{"compound": "free-standing (101) slab of tetragonal (P42/nmc) HfO₂ with 4 cation layers", "system": "indices based on a 3.6 × 3.6 × 5.2 Å unit cell, bare surfaces", "method": "r2SCAN+rVV10", "remark": "not checked against measurements", "surface stress along the 7.13 Å cell edge (tensile positive) [N/m]": 6.10, "surface stress perpendicular to the 7.13 Å cell edge (tensile positive) [N/m]": 5.34, "magnitude of the shear component of the surface stress along the 7.13 Å axis [N/m]": 0.02}